{"compound": "BaMg4Ag2Au", "space_group": "No. 166", "method": "r2SCAN", "Au-site Vzz [×10²¹ V/m²]": 7.80, "Au-site field-gradient asymmetry parameter": 0.00, "magnitude of e²qQ/h at the Au site [MHz]": 103, "highest nuclear quadrupole resonance frequency of gold [MHz]": 51.6}
{"compound": "Mo2Rh2Pt", "space_group": "No. 15", "method": "r2SCAN", "Pt-site Vzz [×10²¹ V/m²]": 5.10, "Pt-site field-gradient asymmetry parameter": 0.80}